| Formula | Space group | Functional | Remark | Result |
|---|---|---|---|---|
| Bi7Sb3 | R3m | r2SCAN+rVV10 | - | average interband contribution to Im(ε) in the 800–2500 nm range 67 |
| Bi2 Pd4 Sb2 Zr3 | I4̄2m, no. 121 | r²SCAN | - | Pugh's ductility index (B/G) 2.52; compressional wave velocity 4.31 km/s; transverse elastic wave velocity vt 2.20 km/s; mean sound speed 2.46 km/s; Debye temperature (ΘD) 256 K; κ_min 0.59 W/(m·K) |
| F6 Mn1 Sr1 | P3̄1c, no. 163 | r2SCAN+U shifted to the HSE06 gap | - | real part of the refractive index at 589 nm with the electric field perpendicular to c 1.57; n (E ∥ c, λ = 589 nm) 1.58 |
| LaPt2Ga | Pnma | r²SCAN | - | interband ε2 at 0.5 eV 56; interband ε2 at 0.75 eV 43; interband ε2 at 1 eV 31; interband ε2 at 1.25 eV 22; interband ε2 at 1.5 eV 25; interband ε2 at 2 eV 22 |
| Fe1 Ni1 Pt1 Ti1 | Pmmm, no. 47 | r²SCAN | - | bare plasma frequency ωpl 3.76 eV; root-mean-square Fermi velocity 4.61 ×10⁵ m/s; resistivity–mean free path product (ρλ) 18.1 ×10⁻¹⁶ Ω m²; ωp,min 3.72 eV; largest principal value of ωp 3.82 eV; ρλ product along the best axis 17.7 ×10⁻¹⁶ Ω m² |
| Cl8 Mn3 V1 | R3̄m, no. 166 | r2SCAN+U+rVV10 | - | V quadrupolar coupling constant CQ (absolute value) 0.0073 MHz; position of the highest-frequency peak in the vanadium NQR spectrum 0.0016 MHz |
| ordered MgSe₀.₅S₀.₅ | P4̄m2, no. 115 | r²SCAN | - | incompressibility K 54.5 GPa |
| Pd5AuAs2 | Immm | r²SCAN | metallic, and in good metals electrons carry most of the heat | Pugh's ductility index (B/G) 5.33; compressional wave velocity 4.04 km/s; transverse elastic wave velocity vt 1.57 km/s; mean sound speed 1.78 km/s; Debye temperature (ΘD) 208 K; κ_min 0.62 W/(m·K) |